Computed values

According to r²SCAN, trigonal ScNaP2Se6 in P-31c has a crystal density of 3.77 g/cc, a decomposition energy ΔEd (compound minus competing phases) of -59 meV per atom and a cohesive energy Ec of 3.55 eV/atom.

According to r²SCAN, hexagonal NiLuAs in P63/mmc has a shear modulus of 55 GPa and a modulus of elasticity in tension of 143 GPa.

At the r²SCAN level, hexagonal Pb2Rh3Sr in P6/mmm shows a net spin moment of 0.00 μB per atom.

At the r²SCAN level, CsNaV2O6 in I4/m shows a calculated direct band gap of 3.36 eV.

At the rev-vdW-DF2 level, monoclinic BiSnAsTe in P21/m shows an average volume per atom of 29.3 Å^3/atom.

According to r²SCAN, cubic PuBaCs2O6 in Fm-3m has a crystal density of 6.26 g/cc, a decomposition energy ΔEd (compound minus competing phases) of 53 meV per atom and a cohesive energy Ec of 4.68 eV/atom.

At the GGA-PBE level, U2OsC2 in I4/mmm shows a net spin moment of 0.00 μB per atom.

At the HSE level, orthorhombic HgCa2As2 in Cmc21 shows a calculated direct band gap of 0.88 eV, a crystal density of 5.61 g/cc and a decomposition energy ΔEd (compound minus competing phases) of -8 meV per atom.

According to HSE, tetragonal PaBaKO4 in P4/mmm has a calculated band gap of 4.54 eV.

At the r2SCAN+U level, manganite (manganese(III) oxide hydroxide) shows a crystal density of 4.28 g/cc and a decomposition energy ΔEd (compound minus competing phases) of -18 meV per atom. When it is measured, the density is 4.3 g/cm³ (manganite, specific gravity).

At the r²SCAN level, hexagonal gadolinium disilicide shows a net spin moment of 0.00 μB per atom.

At the r²SCAN level, NaTlO2 in R-3m shows a calculated band gap of 1.05 eV.

According to QSGW, antifluorite dipotassium monoxide in Fm-3m has a calculated band gap of 5.64 eV.

At the HSE level, monoclinic TlSO2Cl in P21 shows a net spin moment of 0.00 μB per atom.

According to r2SCAN+rVV10, tetragonal AcBi2O4I in P4/mmm has an average volume per atom of 20.0 Å^3/atom.

According to r²SCAN, Li3EuCu5 in R32 has a maximum atomic magnetic moment μ_max of 6.71 μB, a Js of 0.00 T, a magnitude of the spin polarization at the Fermi level of 0.0 % and an energy change from FM to the most stable non-FM ordering of -1 meV per magnetic atom.